Simulation summary

According to r²SCAN, Y3LaS6 in P2_1/m has a net magnetic moment μ of 0.00 Bohr magnetons per atom.

At the r²SCAN level, Ti2Ge in Pnma (remark: the magnetic order is undecided) shows a net magnetic moment μ of 0.00 Bohr magnetons per atom.